{"formula": "NiPdTe3", "sg": "Cmc21", "xc": "r²SCAN", "absolute value of the nuclear quadrupole coupling constant of palladium [MHz]": 48.4, "highest ν_NQR(Pd) [MHz]": 13.4}
{"formula": "NbPdPt", "sg": "Imm2", "xc": "r²SCAN", "absolute value of the nuclear quadrupole coupling constant of palladium [MHz]": 64.2, "highest ν_NQR(Pd) [MHz]": 18.7}